Simulation summary

[HSE06] Fr2 H6 Sn1 (P-3m1): bulk modulus B0 = 13 GPa
[PET-OMat-S (machine-learned potential)] chalcopyrite AgInTe₂: bulk modulus B0 = 36 GPa; vs measured: bulk modulus = 29.6 GPa (chalcopyrite)
[MACE-MPA-0 (machine-learned potential)] Ba2 Cd1 O6 U1 (Fm-3m): bulk modulus B0 = 100 GPa
[PET-OMat-S (machine-learned potential)] NiAs-type PtBi: bulk modulus B0 = 107 GPa